DFT results

| Formula | Symmetry | System | Functional | Result | experimental value |
|---|---|---|---|---|---|
| rutile TiO2 | P42/mnm | - | r2SCAN+U, of the electrons alone, at long wavelengths | birefringence 0.214; refractive index 2.578 | size of the birefringence 0.29 (rutile, at 589 nm, uniaxial positive), refractive index 2.62 (rutile, smaller of the two principal indices) |
| CuAu-ordered GaSb0.5As0.5 | P-4m2 | - | r2SCAN with independent particles and HSE06's gap, at long wavelengths | long-wave birefringence by independent particles 0.040; long-wave refractive index by independent particles 3.51 | - |
| Li3ScAt6 | C2/m | - | r2SCAN+rVV10 | theoretical band gap 2.1 eV | - |
| CuTa3O8 | Pmma | - | r2SCANh | formation energy -2.7 eV/atom | - |
| TiSn5O3 | P2_1 | - | r2SCAN | magnetic moment 0.0 μB/atom | - |
| CsTi4Ge2Si2Te4 | Cmmm | - | r2SCAN | shear modulus 28 GPa; Young's modulus 68 GPa | - |
| In3SbTe2 | Immm | - | r2SCAN+rVV10, from the optical spectrum | plasma energy of the free electrons 5.85 eV | - |
| ordered Cd0.5Zn0.5S | R3m | gap: G0W0 | MPB, on r2SCAN with the gap of G₀W₀@r2SCAN | shortest wavelength at which a waveguide's dispersion is anomalous 724 nm | - |